compound; space group; functional; result; measured
zincblende AgI; -; r2SCAN+rVV10 and r2SCAN; "strongest Raman line 104 cm-1; strongest Raman line percent of area 100; strongest Raman line efficiency 1300 ×10⁻⁹ per cm per sr; total Raman efficiency 1300 ×10⁻⁹ per cm per sr; mean electronic permittivity 4.71"; electronic permittivity = 4.72 (zinc blende)
cubic Laves phase LaNi₂; -; DFT (r2SCAN); strongest Raman line 129 cm-1; -
orthorhombic Sc₂Mo₃O₁₂; -; DFT (r2SCAN); "strongest Raman line 999 cm-1; strongest Raman line percent of area 17; strongest Raman line efficiency 180 ×10⁻⁹ per cm per sr; total Raman efficiency 1000 ×10⁻⁹ per cm per sr; mean electronic permittivity 3.18"; -
monoclinic Na₂MgSiO₄; Pc, monoclinic; DFT (r2SCAN); "strongest Raman line 850 cm-1; strongest Raman line percent of area 37; strongest Raman line efficiency 15 ×10⁻⁹ per cm per sr; total Raman efficiency 41 ×10⁻⁹ per cm per sr; mean electronic permittivity 2.41"; -
orthorhombic LaYO3; Pnma; DFT (r2SCAN); "strongest Raman line 362 cm-1; strongest Raman line percent of area 15; strongest Raman line efficiency 71 ×10⁻⁹ per cm per sr; total Raman efficiency 480 ×10⁻⁹ per cm per sr; mean electronic permittivity 4.25"; -
orthorhombic PN₂H; P2₁2₁2₁, orthorhombic; DFT (r2SCAN); "strongest Raman line 545 cm-1; strongest Raman line percent of area 28; strongest Raman line efficiency 170 ×10⁻⁹ per cm per sr; total Raman efficiency 610 ×10⁻⁹ per cm per sr; mean electronic permittivity 3.53"; -
rhombohedral rhenium chloride (ReCl₃); R3̄m, rhombohedral; r2SCAN+rVV10 and r2SCAN; "strongest Raman line 278 cm-1; strongest Raman line percent of area 19; strongest Raman line efficiency 540 ×10⁻⁹ per cm per sr; total Raman efficiency 2900 ×10⁻⁹ per cm per sr; mean electronic permittivity 4.25"; -
monoclinic molybdenum oxide (MoO₃); Pc, monoclinic; DFT (r2SCAN); "strongest Raman line 796 cm-1; strongest Raman line percent of area 16; strongest Raman line efficiency 2600 ×10⁻⁹ per cm per sr; total Raman efficiency 16000 ×10⁻⁹ per cm per sr; mean electronic permittivity 5.26"; MoO3 (Pnma): electronic permittivity = 5.31
triclinic barium niobium fluoride (BaNb₂F₁₂); P1, triclinic; DFT (r2SCAN); "strongest Raman line 670 cm-1; strongest Raman line percent of area 10; strongest Raman line efficiency 14 ×10⁻⁹ per cm per sr; total Raman efficiency 140 ×10⁻⁹ per cm per sr; mean electronic permittivity 2.20"; -
triclinic indium tin selenide (In₂SnSe₅); P1, triclinic; r2SCAN+rVV10 and r2SCAN; "strongest Raman line 148 cm-1; strongest Raman line percent of area 22; strongest Raman line efficiency 5500 ×10⁻⁹ per cm per sr; total Raman efficiency 25000 ×10⁻⁹ per cm per sr; mean electronic permittivity 6.63"; -
monoclinic Ca₂AsPO₇; Cm, monoclinic; DFT (r2SCAN); "strongest Raman line 840 cm-1; strongest Raman line percent of area 13; strongest Raman line efficiency 27 ×10⁻⁹ per cm per sr; total Raman efficiency 200 ×10⁻⁹ per cm per sr; mean electronic permittivity 2.77"; -
tetragonal Zn₄O₃S; I4̄2m, tetragonal; DFT (r2SCAN); "strongest Raman line 217 cm-1; strongest Raman line percent of area 86; strongest Raman line efficiency 310 ×10⁻⁹ per cm per sr; total Raman efficiency 360 ×10⁻⁹ per cm per sr; mean electronic permittivity 4.90"; -
Sn2SeS; Pmn21; r2SCAN+rVV10 and r2SCAN; "strongest Raman line 148 cm-1; strongest Raman line percent of area 20; strongest Raman line efficiency 22000 ×10⁻⁹ per cm per sr; total Raman efficiency 110000 ×10⁻⁹ per cm per sr; mean electronic permittivity 13.76"; -
kurgantaite (SrCaB₅O₉Cl·H₂O); -; DFT (r2SCAN); "strongest Raman line 3491 cm-1; strongest Raman line percent of area 20; strongest Raman line efficiency 21 ×10⁻⁹ per cm per sr; total Raman efficiency 100 ×10⁻⁹ per cm per sr; mean electronic permittivity 2.76"; -
Al4Sb3As; P-43m; r2SCAN+rVV10 and r2SCAN; "strongest Raman line 326 cm-1; strongest Raman line percent of area 65; strongest Raman line efficiency 1600 ×10⁻⁹ per cm per sr; total Raman efficiency 2400 ×10⁻⁹ per cm per sr; mean electronic permittivity 9.79"; -
orthorhombic Bi₂ZnB₂O₇; Pba2, orthorhombic; DFT (r2SCAN); "strongest Raman line 77 cm-1; strongest Raman line percent of area 14; strongest Raman line efficiency 120 ×10⁻⁹ per cm per sr; total Raman efficiency 880 ×10⁻⁹ per cm per sr; mean electronic permittivity 4.27"; -
monoclinic barium indium oxide (Ba₈In₈O₁₉); Cm, monoclinic; DFT (r2SCAN); "strongest Raman line 577 cm-1; strongest Raman line percent of area 20; strongest Raman line efficiency 250 ×10⁻⁹ per cm per sr; total Raman efficiency 1300 ×10⁻⁹ per cm per sr; mean electronic permittivity 4.39"; -
CdI2-type MgI₂; P3̄m1, trigonal; r2SCAN+rVV10 and r2SCAN; "strongest Raman line 112 cm-1; strongest Raman line percent of area 95; strongest Raman line efficiency 530 ×10⁻⁹ per cm per sr; total Raman efficiency 560 ×10⁻⁹ per cm per sr; mean electronic permittivity 3.97"; -
monoclinic lithium strontium rhenium nitride (LiSr₂ReN₄); P2₁/m, monoclinic; DFT (r2SCAN); "strongest Raman line 971 cm-1; strongest Raman line percent of area 32; strongest Raman line efficiency 550 ×10⁻⁹ per cm per sr; total Raman efficiency 1700 ×10⁻⁹ per cm per sr; mean electronic permittivity 4.87"; -
tetragonal gallium aluminum phosphide (GaAlP₂); P4̄m2, tetragonal; DFT (r2SCAN); "strongest Raman line 348 cm-1; strongest Raman line percent of area 49; strongest Raman line efficiency 370 ×10⁻⁹ per cm per sr; total Raman efficiency 760 ×10⁻⁹ per cm per sr; mean electronic permittivity 8.33"; -
rhombohedral CdZnSeS; R3m, rhombohedral; DFT (r2SCAN); "strongest Raman line 162 cm-1; strongest Raman line percent of area 75; strongest Raman line efficiency 500 ×10⁻⁹ per cm per sr; total Raman efficiency 670 ×10⁻⁹ per cm per sr; mean electronic permittivity 6.12"; -
monoclinic yttrium tin fluoride (YSnF₇); P2₁, monoclinic; DFT (r2SCAN); "strongest Raman line 637 cm-1; strongest Raman line percent of area 37; strongest Raman line efficiency 23 ×10⁻⁹ per cm per sr; total Raman efficiency 63 ×10⁻⁹ per cm per sr; mean electronic permittivity 2.16"; -
trigonal CaTiTeO₆; P312, trigonal; DFT (r2SCAN); "strongest Raman line 695 cm-1; strongest Raman line percent of area 46; strongest Raman line efficiency 380 ×10⁻⁹ per cm per sr; total Raman efficiency 840 ×10⁻⁹ per cm per sr; mean electronic permittivity 3.91"; -
HfOSe; P213; DFT (r2SCAN); "strongest Raman line 196 cm-1; strongest Raman line percent of area 31; strongest Raman line efficiency 680 ×10⁻⁹ per cm per sr; total Raman efficiency 2200 ×10⁻⁹ per cm per sr; mean electronic permittivity 7.56"; -